DFT results

Task: estimate the r2SCAN meta-GGA result for tetragonal HfNi2Cu (I4/mmm).
Answer: magnitude of CQ(Ni) 0.184 MHz, Ni NQR frequency ν_NQR (highest line) 0.092 MHz, zz component of the Cu electric-field-gradient tensor in its principal axis system -4.77 ×10²¹ V/m², asymmetry parameter of the electric field gradient at Cu 0.00, magnitude of CQ(Cu) 25.4 MHz and Cu NQR frequency ν_NQR (highest line) 12.7 MHz

Task: estimate the r2SCAN meta-GGA result for tetragonal ScMnRuSi2 (I-4m2).
Answer: magnitude of CQ(Mn) 27.2 MHz, Mn NQR frequency ν_NQR (highest line) 8.16 MHz, zz component of the Ru electric-field-gradient tensor in its principal axis system 3.96 ×10²¹ V/m², asymmetry parameter of the electric field gradient at Ru 0.00, magnitude of CQ(Ru) 44.0 MHz and Ru NQR frequency ν_NQR (highest line) 13.2 MHz

Task: estimate the r2SCAN meta-GGA result for orthorhombic LaNi2Al2 (Fddd).
Answer: magnitude of CQ(Ni) 19.4 MHz, Ni NQR frequency ν_NQR (highest line) 10.6 MHz, zz component of the Al electric-field-gradient tensor in its principal axis system 2.70 ×10²¹ V/m², asymmetry parameter of the electric field gradient at Al 0.36, magnitude of CQ(Al) 9.56 MHz and Al NQR frequency ν_NQR (highest line) 2.80 MHz

Task: estimate the r2SCAN+rVV10 result for CaAu2BiSb (P21/m).
Answer: magnitude of CQ(Bi) 375 MHz, Bi NQR frequency ν_NQR (highest line) 61.9 MHz, zz component of the Sb electric-field-gradient tensor in its principal axis system -6.12 ×10²¹ V/m², asymmetry parameter of the electric field gradient at Sb 0.78, magnitude of CQ(Sb) 80.3 MHz and Sb NQR frequency ν_NQR (highest line) 22.0 MHz

Q: What does r2SCAN meta-GGA give for orthorhombic DyPdGa (Pnma)?
A: The magnitude of CQ(Ga) is 29.0 MHz and the Ga NQR frequency ν_NQR (highest line) is 14.6 MHz.

Task: estimate the r2SCAN meta-GGA result for tetragonal BaPtIn2Sn (I4mm).
Answer: magnitude of CQ(In) 268 MHz, In NQR frequency ν_NQR (highest line) 44.0 MHz, zz component of the Sn electric-field-gradient tensor in its principal axis system -3.39 ×10²¹ V/m² and asymmetry parameter of the electric field gradient at Sn 0.00

Q: What does r2SCAN meta-GGA give for tetragonal Au2Zn2Sb (I4/mmm)?
A: The magnitude of CQ(Sb) is 68.0 MHz and the Sb NQR frequency ν_NQR (highest line) is 20.4 MHz.

Q: What does r2SCAN meta-GGA give for trigonal LaMgPt2P2 (P-3m1)?
A: The magnitude of CQ(Mg) is 0.432 MHz, the Mg NQR frequency ν_NQR (highest line) is 0.130 MHz, the zz component of the P electric-field-gradient tensor in its principal axis system is -2.72 ×10²¹ V/m² and the asymmetry parameter of the electric field gradient at P is 0.00.

Q: What does r2SCAN+rVV10 give for triclinic C16H28Cu4I4N4O2S2 (P-1)?
A: The magnitude of CQ(S) is 30.9 MHz and the S NQR frequency ν_NQR (highest line) is 16.6 MHz.

Q: What does r2SCAN meta-GGA give for hexagonal BaLuSi4N7 (P63mc)?
A: The magnitude of CQ(Lu) is 204 MHz and the Lu NQR frequency ν_NQR (highest line) is 43.7 MHz.

Q: What does r2SCAN meta-GGA give for RaCaGdBiO6 (C2/c)?
A: The magnitude of CQ(Bi) is 110 MHz and the Bi NQR frequency ν_NQR (highest line) is 18.4 MHz.

Task: estimate the r2SCAN meta-GGA result for CaGdGa3O7 (Cmm2).
Answer: magnitude of CQ(Gd) 750 MHz and Gd NQR frequency ν_NQR (highest line) 375 MHz